{"formula": "rock-salt InN", "sg": "Fm-3m", "experiment": "InN (wurtzite, P63mc): electron mass 0.07 m_e (at band edge)", "xc": "HSE06 with spin-orbit coupling where it matters, over all directions", "mean electron effective mass [electron masses]": 0.11}
{"formula": "SrLaMgTaO6", "sg": "P21", "case": "carriers: electrons", "xc": "HSE06 with spin-orbit coupling where it matters, over all directions", "mean electron effective mass [electron masses]": 2.22}
{"formula": "orthorhombic Nb2SbO6F", "sg": "Imma, #74", "xc": "HSE06 with spin-orbit coupling where it matters, over all directions", "mean electron effective mass [electron masses]": 0.66}
{"formula": "tetragonal KTlCl4", "sg": "I41/a, #88", "xc": "HSE06 with spin-orbit coupling where it matters, over all directions", "mean electron effective mass [electron masses]": 0.70}